Computed values

Calculations on the reaction Si-H + HBr → Si-Br + H2 of one molecule with one Si-H bond in hydrogenated amorphous silicon carbonitride (a-SiCN:H, 39 at.% H, Si36N22C28H54 cell) (at one 1.5 Å bond picked as typical, with the attacked Si bonded to 1 H, 1 N and 2 C, and the leaving H to 1 Si) with r2SCAN on r2SCAN+rVV10 geometries (remark: not checked against measurements; the glass is a bond-switching model) yield a reactant complex energy with respect to the isolated molecule and the empty glass of -0.23 eV.
With r2SCAN+rVV10, we obtain for the reaction Mg-O + H2O → Mg-OH + H-O of one molecule with one Mg-O bond in MgSiO3 in non-crystalline form (at one 3.04 Å bond picked as typical, with the attacked Mg bonded to 5 O, and the leaving O to 2 Si at angles of 77° and 149° to the bond) (remark: not checked against measurements; a learned potential made the glass; other bonds change too; the search is unsure in glasses with a metal; counted from a lower form of the glass) a reactant complex energy with respect to the isolated molecule and the empty glass of -0.96 eV.
With PBE0-D3(BJ) on r2SCAN+rVV10 geometries, we obtain for the reaction Si-CH3 + H2 → Si-H + CH4 of one molecule with one Si-CH3 bond in a-SiC:H with 42 at.% H (modeled as Si40C44H60) (at one 1.86 Å bond picked as typical, with the attacked Si bonded to 4 C, and the leaving C to 3 H and 1 Si at angles of 107°, 113° and 114° to the bond) (remark: not checked against measurements; the glass is a bond-switching model) a reactant complex energy with respect to the isolated molecule and the empty glass of -0.08 eV.
With r2SCAN on r2SCAN+rVV10 geometries, we obtain for the reaction Si-O + HCl → Si-Cl + H-O of one molecule with one Si-O bond in SiO2 in non-crystalline form (at one 1.62 Å bond picked as typical, with the attacked Si bonded to 4 O, and the leaving O to 2 Si at an angle of 140° to the bond) (remark: not checked against measurements; a learned potential made the glass) a reactant complex energy with respect to the isolated molecule and the empty glass of -0.19 eV.